Calculations on TmBi2S4Br in P4/mmm with HSE yield a magnetization M of 0.23 μ_B/atom. With GGA-PBEsol, we obtain for Hg4SeS3 in Amm2 an E_f of -0.17 eV per atom.